Simulation summary

- LuPd2Au2 (C2/m): HISS calculated energy gap 0.00 eV